Within PBEsol, neutral antisite Te on the Ag sublattice (5-fold site) in Ag<sub>3</sub>TeS<sub>3</sub> (No. 11) (supercell size: 28 atoms) is found to have a mean radial displacement of the defect's first coordination shell (positive outward) of 0.035 Å and a maximum change in position of a host atom of 0.816 Å.

Within r2SCAN+D3(BJ), a neutral S vacancy in ZrSHCl (R3m) (28-atom cell) is found to have a mean radial displacement of the defect's first coordination shell (positive outward) of -0.067 Å and a maximum change in position of a host atom of 0.192 Å.